DFT results

formula	space group	system	functional	remark	result
hafnium zirconium niobium sulfide (Hf2ZrNb2S10)	P3m1	Ta_Nb (site 1 of 2), 1 in 6	rVV10	-	DOS within ~0.4 eV of EF 0.340 states/eV per atom
Sc4CSb2	I4/mmm	neutral V_Sc (10-fold site), 35-atom cell	r²SCAN+D3(BJ)-ATM	-	DOS within ~0.4 eV of EF 0.642 states/eV per atom
CuGaGe	F-43m	Cd substituting for Ga, 1 in 8	DFT (PBEsol)	-	DOS within ~0.4 eV of EF 0.346 states/eV per atom
chromium gallium selenide (Cr2GaSe4)	Fd-3m	neutral V_Ga, 28-atom cell	r2SCAN meta-GGA	-	DOS within ~0.4 eV of EF 0.131 states/eV per atom; spin polarization ratio near the Fermi energy 62.65 %; total spin magnetic moment of the cell 24.57 μ_B; maximum spin magnetic moment on a single atom 3.198 μ_B
Mn5Si3-type Zr5Si3	P63/mcm	Ca substituting for Zr (15-fold site), 1 in 20	SOGGA11	-	DOS within ~0.4 eV of EF 0.535 states/eV per atom
Co-Pt-Pd compound Co3PtPd2	P3m1	-	DFT (PBEsol)	-	DOS within ~0.4 eV of EF 1.093 states/eV per atom; spin polarization ratio near the Fermi energy -58.81 %; shear modulus (VRH average) 104.0 GPa; Young's modulus (Voigt–Reuss–Hill average) 271.0 GPa; elastic tensor component C11 402.6 GPa; elastic tensor component C12 156.6 GPa
Au-Cu compound AuCu5	Cmmm	neutral V_Cu (site 1 of 3), 36-atom cell	DFT (PBEsol)	-	DOS within ~0.4 eV of EF 0.301 states/eV per atom
ordered TiCl1.5I1.5	P-62m	Te_I, 1 in 9	rVV10	-	DOS within ~0.4 eV of EF 0.877 states/eV per atom
lanthanum gold arsenide (LaAuAs)	P63/mmc	-	TM	-	DOS within ~0.4 eV of EF 0.652 states/eV per atom
triiron silicide	Fm-3m	Ti_Si, 1 in 8	DFT (PBEsol)	-	DOS within ~0.4 eV of EF 0.918 states/eV per atom; spin polarization ratio near the Fermi energy 15.28 %; maximum spin magnetic moment on a single atom 2.475 μ_B
Re-Ir compound ReIr4	I4/m	-	DFT (PBEsol)	-	DOS within ~0.4 eV of EF 0.862 states/eV per atom; shear modulus (VRH average) 242.7 GPa; Young's modulus (Voigt–Reuss–Hill average) 602.6 GPa; elastic tensor component C11 674.2 GPa; elastic tensor component C12 225.8 GPa; elastic tensor component C13 262.9 GPa
Ti3GeN	Cmcm	neutral Ge-on-Ti antisite (15-fold site), 30-atom cell	HSE06 hybrid DFT	-	DOS within ~0.4 eV of EF 0.413 states/eV per atom
Zr-Ag-In compound ZrAg2In	P4mm	-	MGGAC	-	DOS within ~0.4 eV of EF 0.569 states/eV per atom
Sr-Ga-Bi compound Sr4GaBi	C2/c	-	HSE12	-	DOS within ~0.4 eV of EF 0.458 states/eV per atom
Hf4AlC2Sb	P-6m2	Ge substituting for Sb, 1 in 4	DFT (PBEsol)	-	DOS within ~0.4 eV of EF 0.362 states/eV per atom
4H-niobium diselenide	P-6m2	Sb_Se (site 4 of 4), 1 in 24	rev-vdW-DF2	-	DOS within ~0.4 eV of EF 0.768 states/eV per atom
hexagonal dichromium nitride	-	-	HSE06 hybrid DFT	-	DOS within ~0.4 eV of EF 0.615 states/eV per atom
Sn4S7Te	Pm	In substituting for Sn (site 2 of 4), 12.5% In	HSE06+D3(BJ)	doubtful: the average over energy may be far from the value at the Fermi level itself, and can even change the other way	DOS within ~0.4 eV of EF 0.215 states/eV per atom
hafnium ruthenium platinum silicide (HfRuPtSi2)	I-4m2	neutral Pt_Ru, 45-atom cell	DFT (PBEsol)	-	DOS within ~0.4 eV of EF 0.365 states/eV per atom
Sr-In-Ga compound Sr5InGa5	P-6m2	-	r2SCAN meta-GGA	-	DOS within ~0.4 eV of EF 0.516 states/eV per atom
Zr-Zn-Sn compound Zr5Zn2Sn	Fmmm	neutral V_Zn (site 1 of 2), 32-atom cell	WC	-	DOS within ~0.4 eV of EF 1.258 states/eV per atom
Sc4BiSe2	P21/m	neutral Bi vacancy, 28-atom cell	r²SCAN+SOC	-	DOS within ~0.4 eV of EF 0.715 states/eV per atom
Ni3Sb2As2	P21/c	-	BLYP	-	DOS within ~0.4 eV of EF 0.522 states/eV per atom
Nb5WCN5	Cm	-	MS1	-	DOS within ~0.4 eV of EF 0.209 states/eV per atom